First-principles data

When gaseous Rh(NH2) (name: amidorhodium) is calculated with G0W0@ωB97X-D3(BJ)//ωB97X-D3(BJ) (remark: not checked against measurements), the ionization energy of occupied level 1, counted from the highest, degenerate levels grouped is 7.4 eV, the ionization energy of occupied level 2, counted from the highest, degenerate levels grouped is 7.8 eV, the ionization energy of occupied level 3, counted from the highest, degenerate levels grouped is 7.8 eV, the ionization energy of occupied level 4, counted from the highest, degenerate levels grouped is 8.2 eV, the ionization energy of occupied level 5, counted from the highest, degenerate levels grouped is 8.5 eV and the ionization energy of occupied level 6, counted from the highest, degenerate levels grouped is 8.7 eV.
We ran G0W0@ωB97X-D3(BJ)//ωB97X-D3(BJ) on gaseous Hf(NH2)3 (name: triamidohafnium) (remark: not checked against measurements) and found that its ionization energy of occupied level 1, counted from the highest, degenerate levels grouped is 5.7 eV, its ionization energy of occupied level 2, counted from the highest, degenerate levels grouped is 9.4 eV, its ionization energy of occupied level 3, counted from the highest, degenerate levels grouped is 9.7 eV, its ionization energy of occupied level 4, counted from the highest, degenerate levels grouped is 12.5 eV, its ionization energy of occupied level 5, counted from the highest, degenerate levels grouped is 13.6 eV and its ionization energy of occupied level 6, counted from the highest, degenerate levels grouped is 16.0 eV.
We ran G0W0@ωB97X-D3(BJ)//ωB97X-D3(BJ) on gaseous GeCl3(OiPr) (name: trichloro(isopropoxy)germane) and found that its ionization energy of occupied level 1, counted from the highest, degenerate levels grouped is 11.1 eV, its ionization energy of occupied level 2, counted from the highest, degenerate levels grouped is 11.8 eV, its ionization energy of occupied level 3, counted from the highest, degenerate levels grouped is 12.2 eV, its ionization energy of occupied level 4, counted from the highest, degenerate levels grouped is 12.7 eV, its ionization energy of occupied level 5, counted from the highest, degenerate levels grouped is 12.8 eV and its ionization energy of occupied level 6, counted from the highest, degenerate levels grouped is 13.2 eV.
We ran G0W0@ωB97X-D3(BJ)//ωB97X-D3(BJ) on gaseous SnMe3 (name: trimethyltin) (remark: not checked against measurements) and found that its ionization energy of occupied level 1, counted from the highest, degenerate levels grouped is 7.5 eV, its ionization energy of occupied level 2, counted from the highest, degenerate levels grouped is 9.9 eV, its ionization energy of occupied level 3, counted from the highest, degenerate levels grouped is 10.2 eV, its ionization energy of occupied level 4, counted from the highest, degenerate levels grouped is 13.8 eV, its ionization energy of occupied level 5, counted from the highest, degenerate levels grouped is 14.1 eV and its ionization energy of occupied level 6, counted from the highest, degenerate levels grouped is 14.4 eV.
When gaseous SiS2 (name: silicon disulfide) is calculated with G0W0@ωB97X-D3(BJ)//ωB97X-D3(BJ), the ionization energy of occupied level 1, counted from the highest, degenerate levels grouped is 10.4 eV, the ionization energy of occupied level 2, counted from the highest, degenerate levels grouped is 11.7 eV, the ionization energy of occupied level 3, counted from the highest, degenerate levels grouped is 12.8 eV and the ionization energy of occupied level 4, counted from the highest, degenerate levels grouped is 15.3 eV.
When gaseous CrO2(NMe2)2 (name: bis(dimethylamido)dioxochromium) is calculated with G0W0@ωB97X-D3(BJ)//ωB97X-D3(BJ) (remark: not checked against measurements), the ionization energy of occupied level 1, counted from the highest, degenerate levels grouped is 8.2 eV, the ionization energy of occupied level 2, counted from the highest, degenerate levels grouped is 9.8 eV, the ionization energy of occupied level 3, counted from the highest, degenerate levels grouped is 10.7 eV, the ionization energy of occupied level 4, counted from the highest, degenerate levels grouped is 11.4 eV, the ionization energy of occupied level 5, counted from the highest, degenerate levels grouped is 12.1 eV and the ionization energy of occupied level 6, counted from the highest, degenerate levels grouped is 12.2 eV.
When gaseous Rh(OAc)3 (name: tris(acetato)rhodium) is calculated with G0W0@ωB97X-D3(BJ)//ωB97X-D3(BJ) (remark: not checked against measurements), the ionization energy of occupied level 1, counted from the highest, degenerate levels grouped is 9.3 eV, the ionization energy of occupied level 2, counted from the highest, degenerate levels grouped is 9.7 eV, the ionization energy of occupied level 3, counted from the highest, degenerate levels grouped is 10.8 eV, the ionization energy of occupied level 4, counted from the highest, degenerate levels grouped is 11.3 eV, the ionization energy of occupied level 5, counted from the highest, degenerate levels grouped is 12.1 eV and the ionization energy of occupied level 6, counted from the highest, degenerate levels grouped is 12.6 eV.
We ran G0W0@ωB97X-D3(BJ)//ωB97X-D3(BJ) on gaseous SnHI3 (name: hydridotriiodotin) and found that its ionization energy of occupied level 1, counted from the highest, degenerate levels grouped is 9.9 eV.